1. zinc blende GaSb (F-43m), Be–vacancy defect pair (Be_Ga–V_Sb), charge state 0, Cs symmetry: HSE06 at r2SCAN's lattice average Be–Sb bond length (3 bonds of the defect Be, 64-site supercell, single k-point) 2.413 Å